Computed values

[HSE06] monoclinic hafnium oxide in No. 14, Ru_i center, charge +2, spin 1, about Ci symmetry, nucleus: Hf with 7 O at 2.02 to 2.29 Å, 4.73 Å from the atom with the most spin, mean of 2 alike (remark: hardly checked against measurements for such a metal; the ground state is unsure; the isotropic part lacks core polarization): isotropic ¹⁷⁷Hf hyperfine coupling a = 4.05 MHz, axial ¹⁷⁷Hf hyperfine coupling b (A∥ = a + 2b) = 0.53 MHz